r2SCAN+rVV10 gives adsorbed atomic nitrogen on the pristine α-Al2O3(1-102) surface (coverage 0.82 per nm²) a shortest adsorbate–surface N–Al distance of 1.91 angstrom and a shortest adsorbate–surface N–O distance of 1.47 angstrom.

DFT-PBEsol predicts that the band of the bend of OH bonded to Si (mixed with the motion of the slab's own bonds; Si-O stretch of OH bonded to Si; the lower in wavenumber of 2 such; one mode per cell) at the reacting site after the step Mg-O-H* + HfCl4 → Mg-O-HfCl3* + HCl (earlier: MgCp2 binds at O-H and loses Cp as CpH, then H2O replaces the grafted group's Cp with OH, releasing CpH) on α-cristobalite SiO2(101) surface with 4.9 single silanol groups per nm² (1.6 nm² cell) (remark: not checked against measurements; the product may have lower forms; less sure, as it couples to atoms that were held) has an infrared band strength per cell for out-of-plane polarisation of 0.4 km/mol.

optB88-vdW//rev-vdW-DF2 gives the surface reaction SiClF3_ads → SiClF2_ads + F_ads on Ti5Si3(0001), Si/Ti termination (remark: not checked against measurements; the program warned about an electronic state) a ΔE of reaction with adsorbates at infinite separation of -1.42 eV.

HSE06 on r2SCAN geometries gives wurtzite-phase CdS (P6_3mc) with an Br concentration of 5.5×10²⁰ cm⁻³ (2.78% of the S sites) (periodic array of neutral dopants, at the undoped r2SCAN+rVV10 lattice, no spin-orbit coupling) (remark: not checked against measurements) a Fermi level relative to the conduction band minimum of the undoped host at the same electron concentration with a jellium background of 0.972 eV.

PBEsol on r2SCAN geometries predicts that vacancy-mediated migration of platinum in Mo3Si (Pm-3n) (on Mo's site, paired with a vacancy of Mo) (remark: not checked against measurements; an upper bound; activation energies built on it missed their lab check) has an E_m along [010] of 3.05 eV, an upper bound on the migration barrier for three-dimensional diffusion of 3.25 eV and a peak energy of the highest impurity–vacancy exchange step, measured from the most strongly bound impurity–vacancy pair of 1.85 eV.

PBEsol on HSE06 geometries predicts that the complex formed by substitutional carbon and substitutional tellurium in Si (charge +1, spin 1/2, about C3v symmetry, nucleus: Si with 4 Si at 2.35 to 2.36 Å, 8.29 Å from the atom with the most spin, mean of 3 alike) (remark: sensitive to the k-mesh) has a local spin population from Voronoi analysis of 0.004 electrons.

binary-encounter-Bethe (BEB) theory on Hartree-Fock orbitals with an ωB97M-V threshold predicts that gaseous InCl2(hmds) (name: (bis(trimethylsilyl)amido)dichloroindium) (remark: not checked against measurements) has an electron-impact total ionization cross section (TICS) at 10 eV of 0.167 Å², an electron-impact total ionization cross section (TICS) at 12 eV of 0.546 Å², an electron-impact total ionization cross section (TICS) at 15 eV of 3.31 Å², an electron-impact total ionization cross section (TICS) at 20 eV of 11.2 Å², an electron-impact total ionization cross section (TICS) at 30 eV of 22.3 Å² and an electron-impact total ionization cross section (TICS) at 50 eV of 31.6 Å².

r2SCAN-D4//rev-vdW-DF2 predicts that solid Dy(bipy)(hfac)3 (molecular crystal, space group P21/c, 8 formula units per primitive cell, an ordered model of a disordered crystal) (remark: the same calculation in rev-vdW-DF2 missed its lab check on differences between like compounds) has a static sublimation energy without vibrational contributions of 161.3 kJ mol⁻¹, an enthalpy of sublimation at 298 K, estimated as the static sublimation energy minus 2RT of 156.3 kJ mol⁻¹ and a D4 dispersion contribution to the static sublimation energy of 104.5 kJ mol⁻¹.

DFT (r2SCAN) gives an O atom (bonded to 1 In and 2 Ga; 2.97 Å from the defect) at interstitial H (charge -1; as a hydroxyl; nearest metals Ga at 2.4 Å, Ga at 2.5 Å, Ga at 2.8 Å, In at 2.9 Å and In at 3.2 Å) in amorphous In-Ga-O with In:Ga = 1:2 (remark: such values missed their lab check; a learned potential made the glass; metals trap two of the electrons, and in HSE06 such forms are almost never as stable as charge +1; includes a lasting rearrangement of the glass) a C_Q(¹⁷O) of 4.62 MHz and an asymmetry parameter of the nuclear quadrupole interaction of 0.19.

LAK on r2SCAN geometries predicts that an O atom (bonded to 1 Ga and 2 Zn; 2.35 Å from the defect) at an O vacancy holding one H (charge -1; as H on metal; the missing O was bonded to 1 Ga and 3 Zn; nearest metals Zn at 1.6 Å, Zn at 2.2 Å, Zn at 2.2 Å, Ga at 2.3 Å and Zn at 3.3 Å) in amorphous Ga-Zn-O with Ga:Zn = 1:5 (remark: such values missed their lab check; a learned potential made the glass; it may ionize in a larger cell; metals trap two of the electrons, and in HSE06 such forms are almost never as stable as charge +1) has a C_Q(¹⁷O) of 3.53 MHz.

HSE06 on r2SCAN geometries predicts that an In atom (bonded to 4 O; 3.39 Å from the defect) at an O vacancy holding two H (charge +2; as one H on metal and a hydroxyl; the missing O was bonded to 4 In; nearest metals In at 2.1 Å, In at 2.1 Å, In at 2.4 Å, In at 2.6 Å and In at 3.5 Å) in In2O3 with an amorphous structure (remark: such values missed their lab check, which had only other elements; a learned potential made the glass; the sign means little, as η is near 1) has a ¹¹⁵In C_Q of 297 MHz.

DFT (r2SCAN) gives Sr-substituted polar orthorhombic Hf0.5Zr0.5O2 with Sr on 6.25% of cation sites and 3.12% of the O sites vacant to compensate it ((111) film at 0% biaxial strain, one quasi-random Hf15Zr15Sr2O62 cell, uniform polarization reversal with the polar and spacer layers swapping roles) (remark: not checked against measurements) a polarization reversal barrier of 56.0 meV per formula unit, a total energy change on polarization reversal with the dopant configuration frozen of 51.4 meV per formula unit and a switched charge density along c divided by two (P_s) of 41.3 μC/cm².

DFT-PBEsol gives Hf at the Σ7 (321)/[-111] symmetric tilt GB in bcc Mo (one solute atom per 0.93 nm²) (remark: the same calculation in r2SCAN missed its lab check) a min E_seg vs. substitutional solute in bulk Mo (E_seg < 0: segregation favored) of -0.71 eV.

PBE0-D3(BJ)/SMD//B3LYP-D4 with 12 explicit outer waters gives the aqueous equilibrium [Fe(C3H2O4)(H2O)4] ⇌ [Fe(C3H2O4)(OH)(H2O)3]⁻ + H⁺ (ligand, in any protonation state: malonate) (remark: the same calculation in ωB97M-V/SMD missed its lab check; the method's mean absolute error on like measurements is 2.2 log units) a negative base-10 logarithm of the acid dissociation constant at 25 °C of 8.5.

DFT (r2SCAN) predicts that the antimony interstitial in TiTaN2 (I41/amd) (an ordered alloy) (remark: not checked against measurements; it pushes an atom of N off its site) has an E_sol(Sb) vs. bulk Sb of 12.35 eV.

binary-encounter-Bethe (BEB) theory on G0W0 levels//ωB97X-D3(BJ) predicts that gaseous ZnHI (name: hydridoiodozinc) (remark: this method missed its lab check) has a maximum total electron-impact ionization cross section of 8.93 Å².

G0W0@ωB97X-D3(BJ)//ωB97X-D3(BJ) gives gaseous AlBr3(thf) (name: tribromo(tetrahydrofuran)aluminium) (remark: not checked against measurements) an electron binding energy of occupied level 14, numbered downward from the highest with degenerate levels taken together of 16.6 eV, an electron binding energy of occupied level 15, numbered downward from the highest with degenerate levels taken together of 18.5 eV, an electron binding energy of occupied level 16, numbered downward from the highest with degenerate levels taken together of 18.9 eV, an electron binding energy of occupied level 17, numbered downward from the highest with degenerate levels taken together of 21.2 eV, an electron binding energy of occupied level 18, numbered downward from the highest with degenerate levels taken together of 21.3 eV and an electron binding energy of occupied level 19, numbered downward from the highest with degenerate levels taken together of 23.4 eV.

ωB97M-V/SMD//B3LYP-D4 with 12 explicit outer waters gives the aqueous equilibrium [Fe(C2H5O7P2)(H2O)4]⁻ ⇌ [Fe(C2H4O7P2)(H2O)4]²⁻ + H⁺ (ligand, in any protonation state: 1-hydroxyethane-1,1-diphosphonate) (remark: this method missed its lab check; the method's mean absolute error on like measurements is 1.6 log units) a negative base-10 logarithm of the acid dissociation constant at 25 °C of 5.7 and a standard reaction Gibbs energy at 25 °C of 32.6 kJ mol⁻¹.

r2SCAN+rVV10//rev-vdW-DF2 predicts that the reaction Ta(N(CH3)2)5(NH)* + H* → Ta(N(CH3)2)4(NH)* + HN(CH3)2* on N-terminated ε-TaN(10-11) (remark: the same calculation in rev-vdW-DF2 missed its lab check) has a transition-state energy relative to the separately adsorbed reactants of 1.95 eV.

PBEsol ΔSCF on r2SCAN+rVV10 geometries gives a C atom (in C12H9Co2O6; bonded to C and 2 Co, and to Si of the surface) of reacted dicobalt hexacarbonyl tert-butylacetylene (split into C12H9Co2O6 (on N and Si) and H (on N)) on bare β-Si3N4(0001) (coverage 0.67 per nm²) (remark: not checked against measurements; the surface is metastable, as it has a lower form; other products may be lower) a core-level C 1s binding-energy shift (relative to C bonded to H, C and 2 Co in gaseous CCTBA) of -1.25 eV.

DFT (r2SCAN) gives TiO2 (I41/amd) (anatase structure, in shear on (010) along [100], other stresses relaxed) (remark: past the first instability in r2SCAN) a strain along the plane normal under 17.5% shear of -0.3 %, a strain along the plane normal under 21% shear of -0.3 %, a strain along the plane normal under 24.5% shear of -0.3 %, a strain along the plane normal under 28% shear of -0.3 %, a strain along the plane normal under 31.5% shear of -0.1 % and a strain along the plane normal under 35% shear of 0.2 %.

HSE06 on r2SCAN geometries predicts that a Zn atom (bonded to 4 O and 1 H; to 4 O without the defect; 1.85 Å from the defect) at an O vacancy with one H 2.8 Å away (charge -1; as H on metal; the missing O was bonded to 3 Ga; the metals nearest to the vacant site are Ga at 1.5 Å, Ga at 1.6 Å, Ga at 2.5 Å, Zn at 3.3 Å and Zn at 3.7 Å) in amorphous Ga-Zn oxide (Ga:Zn = 1:2) (remark: such values missed their lab check; a learned potential made the glass; metals trap two of the electrons, and in HSE06 such forms are almost never as stable as charge +1) has a C_Q (e²qQ/h) of ⁶⁷Zn of 15.9 MHz.

DFT (r2SCAN) gives interstitial Co in amorphous HfAl2O5 (mean over cells' lowest sites) (remark: not checked against measurements; a learned potential made the glass) an E(2+/3+) - E_VBM of 0.83 eV, an E(+/2+) - E_VBM of 2.77 eV, an E(0/+) - E_VBM of 3.79 eV and an E(-/0) - E_VBM of 4.13 eV.

rev-vdW-DF2 with HSE06 band edges predicts that interstitial Pd in Pb2ZrTiO6 (R3m) (with the pure elements as reservoirs) (remark: a lower state may be missing; not checked against measurements) has a formation energy (E_F = E_g/2) of 2.49 eV and a q minimizing the formation energy E_f(q) at E_F = E_g/2 above the VBM of 2 e.